With rev-vdW-DF2, we obtain for atomic O on tetragonal-phase WSi2(112), Si termination, precovered by 14.5 O per nm² (periodic surface cell of 1.24 square nanometres) (remark: the surface itself rearranges; the layer rearranges into a higher form than its reference, and a lower one may exist; the layer has a lower arrangement that the search missed; may include a further rebuilding of the surface) a closest O(ads)–Si(surf) contact of 1.62 Å.

Calculations on atomic O adsorbed on Si-terminated Mo3Si(110) precovered with 14.8 O per nm² (periodic surface cell of 1.35 square nanometres) with rev-vdW-DF2 (remark: the surface itself rearranges; the layer rearranges into a higher form than its reference, and a lower one may exist; the layer has a lower arrangement that the search missed) yield a closest O(ads)–Si(surf) contact of 1.60 Å and a closest O(ads)–Mo(surf) contact of 2.10 Å.